Simulation summary

When the Be₃Hf–amorphous Al₂O₃ interface is calculated with r²SCAN (remark: a learned potential made the glass; this method failed a lab check: effective work function on HfO₂), the effective work function of the metal on the dielectric is 3.742 eV.

We ran r²SCAN on the crystalline MoWC₂–amorphous HfO₂ interface, with 2 interfacial O atoms per nm² (remark: a learned potential made the glass) and found that its work function of the separated electrode is 5.291 eV and its W_sep (unrelaxed) is 2.621 J/m2.

We ran r2SCAN+rVV10 with HSE06 band edges on WSi2N4 on Bi2Se3 (remark: this method failed a lab check: barrier for holes) and found that its valence band offset of Bi₂Se₃ with respect to WSi₂N₄ is -0.626 eV.

We ran r²SCAN on a film of YRh₂ on GaSb(110) and found that its interfacial energy σ is 0.12 J/m2.

When Cr(110) on a LaInO₃(001) (orthorhombic perovskite type) substrate is calculated with r2SCAN+rVV10, the vertical distance across the interface is 1.17 Å.

We ran r²SCAN on a film of Mo₃Ge on SiGe(110) and found that its interfacial energy σ is 1.29 J/m2.

We ran r2SCAN+rVV10 on P2/c InNbO₄(010) on P4₁2₁2 SiO₂(001) and found that its minimum atom–atom distance between film and substrate is 1.68 Å and its interface dipole potential is -2.50 eV.

We ran r²SCAN on crystalline Zr3TiN4 on amorphous HfO2 with 2 O/nm² between them (remark: a learned potential made the glass) and found that its work function of the separated electrode is 4.711 eV and its W_sep (unrelaxed) is 3.758 J/m2.

When a film of V₃Si on AlGaN₂(10-10) is calculated with r2SCAN with HSE06 band edges (remark: this method failed its lab check), the Schottky barrier Φn is 1.63 eV and the Schottky barrier Φp is 2.56 eV.

We ran r2SCAN+rVV10 on Im-3m K(110) on P63/mmc MoS2(0001) and found that its minimum atom–atom distance between film and substrate is 3.05 Å and its interface dipole potential is -2.29 eV.

We ran r2SCAN+rVV10 with HSE06 band edges on a film of P4/nbm BaAl₂Te₄(100) on P6₃mc CdSe(10-10) and found that its valence band offset of BaAl₂Te₄ with respect to CdSe is 0.14 eV and its conduction band offset of BaAl₂Te₄ with respect to CdSe is 0.70 eV.

We ran r2SCAN+rVV10 with HSE06 band edges on Sn(100) on a MgTiO₃(10−14) (ilmenite type) substrate and found that its Schottky barrier Φn is 1.12 eV.

We ran r2SCAN+rVV10 on C2/c Y₂SiO₅(11-1) on Fm-3m Mg₂Sn(111) and found that its work of separation is 1.18 J/m2, its minimum atom–atom distance between film and substrate is 1.97 Å and its interface dipole potential is -1.36 eV.

When P-3m1 MgCl₂(0001) on P4₂/ncm AuI(001) is calculated with r2SCAN+rVV10, the work of separation is 0.17 J/m2, the minimum atom–atom distance between film and substrate is 3.74 Å and the interface dipole potential is 0.01 eV.

When a Ti(10-10) contact to α-In₂Se₃ monolayer (tetrahedral In down) is calculated with r2SCAN+rVV10 with HSE06 band edges (remark: the sheet didn't stay whole; this method failed a lab check: a barrier's change between two contacts, against spectra), the Schottky barrier Φn is 0.406 eV and the Schottky barrier Φp is 1.131 eV.

We ran a dielectric-dependent hybrid+SOC on the BaSnO₃–Sr₀.₅Pb₀.₅Zr₀.₂₅Sn₀.₇₅O₃ heterointerface, (001) orientation, at the in-plane lattice constant of Sr₀.₅Pb₀.₅Zr₀.₂₅Sn₀.₇₅O₃ and found that its valence band offset of BaSnO₃ with respect to Sr₀.₅Pb₀.₅Zr₀.₂₅Sn₀.₇₅O₃ is -1.052 eV, its calculated band gap Eg of BaSnO₃ is 3.323 eV and its calculated band gap Eg of Sr₀.₅Pb₀.₅Zr₀.₂₅Sn₀.₇₅O₃ is 4.327 eV.

When a Pmmn Cu₃Sn(001)/Fm-3m BaO(100) Schottky contact is calculated with r2SCAN+rVV10 with HSE06 band edges (remark: this method failed a lab check: a barrier's change between two metals on one substrate), the Schottky barrier Φn is 1.15 eV and the Schottky barrier Φp is 2.08 eV.

When RuAl(110) on a KBr(110) (rock salt type) substrate is calculated with r2SCAN+rVV10 (remark: this method failed a lab check: a work of adhesion's change between two substrates), the work of separation is 0.53 J/m2, the adhesion work (no more than twice the surface energy of the metal) is 0.53 J/m2 and the contact angle is 144 °.

We ran r2SCAN+rVV10 on R-3 MgPSe3(0001) on P63mc GaN(0001)A and found that its work of separation is 1.00 J/m2, its minimum atom–atom distance between film and substrate is 1.61 Å and its interface dipole potential is -0.24 eV.

When a film of RuAl on AlGaAs₂(001) is calculated with r²SCAN, the interfacial energy σ is 1.05 J/m2.

When Fm-3m ScSb(100) on P4mm PbTiO₃(210) is calculated with r2SCAN+rVV10, the minimum atom–atom distance between film and substrate is 1.99 Å and the interface dipole potential is 0.73 eV.

We ran r2SCAN+rVV10 with HSE06 band edges on a P4₂/mnm MoO₂(100)/F-43m CdSe(110) Schottky contact (remark: this method failed a lab check: a barrier's change between two metals on one substrate) and found that its Schottky barrier Φn is 0.24 eV and its Schottky barrier Φp is 1.15 eV.

When Pna2₁ BiInO₃(100) on F-43m CdTe(110) is calculated with r2SCAN+rVV10, the work of separation is 0.46 J/m2, the minimum atom–atom distance between film and substrate is 2.21 Å and the interface dipole potential is -0.36 eV.

When a film of Be on GaSb(001) is calculated with r²SCAN, the interfacial energy σ is 1.54 J/m2.

We ran r2SCAN+rVV10 on TiAl(101) on Al-ended V2AlC(0001) (211 MAX structure) and found that its work of separation is 3.11 J/m2, its adhesion work (no more than twice the surface energy of the metal) is 3.11 J/m2, its contact angle is 59 ° and its vertical distance across the interface is 2.35 Å.

When Pnma SrHfO₃(001) on Pnma Sb₂Se₃(100) is calculated with r2SCAN+rVV10, the work of separation is 0.56 J/m2, the minimum atom–atom distance between film and substrate is 2.58 Å and the interface dipole potential is -0.08 eV.

We ran r2SCAN with hybrid band edges on amorphous Hf₀.₇Nb₀.₃O₂.₁₅ on top of 4H-SiC (remark: a learned potential made the glass; this method failed a lab check: barrier for electrons) and found that its conduction band offset of Hf₀.₇Nb₀.₃O₂.₁₅ with respect to 4H-SiC is 0.246 eV.

We ran r²SCAN on a film of YGa₆ on O-terminated diamond(001) and found that its interfacial energy σ is -4.43 J/m2.

When a film of Sc₃Si₅ on BP(001) is calculated with r²SCAN, the interfacial energy σ is 0.87 J/m2.

When Pm-3m Sr₃SnO(100) on P6₃/mmc Ta₂GaC(0001) is calculated with r2SCAN+rVV10, the work of separation is 2.07 J/m2, the minimum atom–atom distance between film and substrate is 2.91 Å and the work function difference (Sr₃SnO minus Ta₂GaC) is -1.85 eV.

When Pm-3n Nb₃Pt(100) on Ia-3d Y₃Al₅O₁₂(100) is calculated with r2SCAN+rVV10 (remark: this method failed a lab check: work of separation), the work of separation is 2.31 J/m2.

We ran r2SCAN+rVV10 on Fm-3m PrH₂(110) on C2/m Ti₈Se₃(001) and found that its work of separation is 1.57 J/m2, its minimum atom–atom distance between film and substrate is 1.91 Å and its work function difference (PrH₂ minus Ti₈Se₃) is -1.83 eV.